## Li₂AgBi (Pnma)
r2SCAN+D4 results
density: 7.12 g/cm³
states at Fermi level: 0.033 per eV per atom